DFT results

Formula  Space group  Case  Method  Result
Ni2PI  Pmn2_1  (100) face, 7.0 Å slab  r2SCAN+rVV10  density of states within about 0.2 eV of the Fermi level 0.631 states/eV per atom
LaPd2As2  I4/mmm  -  r2SCAN+SOC  density of states within about 0.2 eV of the Fermi level 0.286 states/eV per atom
IrCu  R-3m  (11-20) face, 8.0 Å slab  r2SCAN+rVV10  density of states within about 0.2 eV of the Fermi level 1.146 states/eV per atom
ReSTe  R3m  sheet, 2L  PBE+D3(BJ)  density of states within about 0.2 eV of the Fermi level 0.827 states/eV per atom
CeRh2P2  P4/nmm  (100) face, 6.2 Å slab  MS2  density of states within about 0.2 eV of the Fermi level 1.140 states/eV per atom
manganese antimonide (MnSb)  P6_3/mmc  (11-20) face, 4.0 Å slab  GGA-PBE  density of states within about 0.2 eV of the Fermi level 0.614 states/eV per atom; spin polarisation near the Fermi level -6.48 %; largest spin moment on one atom 3.161 μB
AuBiAsBr  R3m  sheet, 2L  revPBE+D3(BJ)  density of states within about 0.2 eV of the Fermi level 0.147 states/eV per atom
FeB-type titanium monosilicide  -  (100) face, 13.1 Å slab  GGA-PBE  density of states within about 0.2 eV of the Fermi level 0.553 states/eV per atom